compound & system & theory & remark & quadrupole coupling C_Q of ¹¹⁵In [MHz] \\
\hline
amorphous InGaZnO4 of low density (5.53 g/cm³) & In atom (bonded to 5 O at 2.05 to 2.43 Å), defect-free, quenched sample 4 & HSE06 on r2SCAN geometries & such values missed their lab check, which had only other elements; a learned potential made the glass & -222 \\